{"compound": "Nb3In", "space_group": "#223", "system": "iron atom occupying a niobium lattice site (Fe_Nb), 1 of 24 replaced", "method": "MACE-MPA-0 (machine-learned potential)", "energy of substitution [eV]": 0.60}